First-principles data

Zr2MoAl3 (Cmcm) by r2SCAN meta-GGA -> density 5.56 g/cm3, signed distance to the hull of all other phases (positive above) 20 meV/atom, E_coh per atom 5.11 eV per atom, DOS(E_F) 0.62 per eV per atom
Ni2CrTh4N7 (Immm), (112)-oriented surface by r2SCAN+rVV10 -> γ_surf 1.81 J m-2